Computed values

Within optB88-vdW//rev-vdW-DF2, the reaction Ru(cyclo[CH2CHCHCHCHCH])* → Ru* + cyclo[CH2CHCHCHCHCH]* on Ru(0001) precovered with 3.9 CO per nm² (surface cell area 1.02 nm²) (remark: the same calculation in rev-vdW-DF2 missed its lab check on clean surfaces' barriers; DFT didn't follow the whole path) is found to have a forward activation barrier from the adsorbed reactant of 0.94 eV and an activation energy of the reverse reaction from the separately adsorbed products of 1.26 eV. Within r²SCAN+rVV10//rev-vdW-DF2, Mo(CH2CHCHCH2)2(CH2CHCHCH)* → Mo(CH2CHCHCH2)2* + CH2CHCHCH* on Mo(110) (remark: the same calculation in rev-vdW-DF2 missed its lab check) is found to have a forward activation barrier from the adsorbed reactant of 2.09 eV. Within r²SCAN+rVV10//rev-vdW-DF2, CH3C(ads) → CH3(ads) + C(ads) on Ir(100) (remark: the same calculation in rev-vdW-DF2 missed its lab check) is found to have a forward activation barrier from the adsorbed reactant of 1.47 eV. the dissociation of adsorbed AlF2 into adsorbed AlF and F on the Al/Ru-terminated RuAl(110) surface was studied in RPBE//rev-vdW-DF2 (remark: the top lies below the separated reactants or products), where its forward activation barrier from the adsorbed reactant equals 0.47 eV. Within rev-vdW-DF2, the surface reaction CH2C(O)CHC(CH2)O_ads → CH2C(O)CHC(CH)O_ads + H_ads on single-crystal Rh(100) (remark: this method missed its lab check) is found to have a forward activation barrier from the adsorbed reactant of 0.77 eV. Within optB88-vdW//rev-vdW-DF2, surface decomposition of Al(CH2CHCH2)Cl* to Al(CH2CHCH2)* + Cl* on the Al termination of Ni2Al3(10-11) (remark: the same calculation in rev-vdW-DF2 missed its lab check) is found to have a forward activation barrier from the adsorbed reactant of 0.22 eV. the reaction Al(acac)(CH3)* → Al(acac)* + CH3* on Al/Cu-terminated θ-CuAl2(101) (acac: acetylacetonate) was studied in optB88-vdW//rev-vdW-DF2 (remark: the same calculation in rev-vdW-DF2 missed its lab check), where its forward activation barrier from the adsorbed reactant equals 1.01 eV. Within r²SCAN+rVV10//rev-vdW-DF2, Zn(C2H5)2* → Zn(C2H5)* + C2H5* on Pt(111) (remark: the same calculation in rev-vdW-DF2 missed its lab check; it probably has a faster way to split; the saddle is mainly another motion than the bond's breaking) is found to have a forward activation barrier from the adsorbed reactant of 0.01 eV and a transition-state energy relative to the gas-phase reactant of -1.93 eV. fluorine transfer to the surface (MoF5* → MoF4* + F*) on Si-terminated Mo3Si(110) with an initial Si adatom density of 8.9 nm⁻² (surface cell area 1.35 nm²) was studied in r²SCAN+rVV10//rev-vdW-DF2 (remark: the same calculation in rev-vdW-DF2 missed its lab check on clean surfaces' barriers), where its forward activation barrier from the adsorbed reactant equals 0.33 eV, its transition-state energy relative to the gas-phase reactant equals -2.08 eV and its ΔΔE_TS (covered − clean, each vs. gas phase) equals 0.81 eV. Ni(iPr-amd)2(ads) → Ni(CH3CH(CH2)NC(CH3)NCH(CH3)CH3)(iPr-amd)(ads) + H(ads) on CH3CH(CH2)CH3-precovered (1.8 per nm²) Al/Ni-terminated NiAl(110) (1.64 nm² cell, iPr-amd: N,N'-diisopropylacetamidinate) was studied in rev-vdW-DF2 (remark: this method missed its lab check on clean surfaces' barriers), where its forward activation barrier from the adsorbed reactant equals 1.01 eV. the decomposition of Si2Cl6* to SiCl2SiCl3* + Cl* over silicon-terminated NiSi2(111) with preadsorbed nickel (15.6 atoms/nm²) (surface cell area 1.15 nm²) was studied in RPBE//rev-vdW-DF2 (remark: the saddle is mainly another motion than the bond's breaking; the reactant is unbound in this method, so this means little), where its forward activation barrier from the adsorbed reactant equals 0.39 eV. Mo(NH3)P(PF3)3_ads → Mo(NH3)P(PF3)2_ads + PF3_ads on Mo2N(001) (β phase, Mo/N surface termination) was studied in r²SCAN+rVV10//rev-vdW-DF2 (remark: the same calculation in rev-vdW-DF2 missed its lab check), where its forward activation barrier from the adsorbed reactant equals 1.12 eV.